First-principles data

## V3O4 (Fd-3m), +2.4% biaxial strain in the (001) plane, other dimensions held
PBEsol results
net magnetic moment: 0.95 μB per atom

## rhombohedral Al₂PAs (R3m)
PBEsol results
elastic constant C13: 42.16 GPa
elastic constant C33: 153.4 GPa
elastic constant C44: 37.42 GPa
Poisson's ratio (Hill average): 0.272
Vickers hardness (empirical estimate): 6.419 GPa
longitudinal speed of sound in a polycrystal: 6.660 km/s